Calculated properties

With PBEsol on HSE06 geometries, we obtain for Lu on Hf's site next to Ti on Hf's site in monoclinic HfO2 (space group P21/c) (charge +2, spin 3/2, about C1 symmetry, nucleus: O with 1 Ti at 1.83 Å, 1 Lu at 2.27 Å and 1 Hf at 2.32 Å, 2.55 Å from the atom with the most spin) an isotropic ¹⁷O hyperfine coupling a of -7.05 MHz, an axial ¹⁷O hyperfine coupling b (A∥ = a + 2b) of 7.37 MHz and a net spin on the atom (in its Voronoi cell) of 0.281 electrons.

Calculations on the Cu–La complex (Cu_i–La_Al) in α-Al2O3 (charge 0, spin 1/2, about C1 symmetry, nucleus: O with 4 Al at 1.85 to 1.99 Å, 2.4 Å from the atom with the most spin) with r2SCAN on HSE06 geometries (remark: this charge is never the stable one; in a test radical the isotropic part was over 25% off the all-electron value) yield an isotropic ¹⁷O hyperfine coupling a of -71.0 MHz and an axial ¹⁷O hyperfine coupling b (A∥ = a + 2b) of -8.10 MHz.

With HSE06, we obtain for the vacancy–Sr complex (V_O–Sr_Zr) in monoclinic O2Zr (charge -1, spin 1/2, on the O site with 3 Zr at a mean 2.09 Å, about C1 symmetry, nucleus: O with 4 Zr at 2.17 to 2.30 Å, 2.18 Å from the atom with the most spin) an isotropic ¹⁷O hyperfine coupling a of -23.2 MHz, an axial ¹⁷O hyperfine coupling b (A∥ = a + 2b) of -2.13 MHz, a quadrupole coupling eQVzz/h of ¹⁷O of -0.92 MHz, a field-gradient asymmetry η of 0.39, a net spin on the atom (in its Voronoi cell) of 0.017 electrons and a net s spin on the atom (in its PAW sphere) of 0.003 electrons.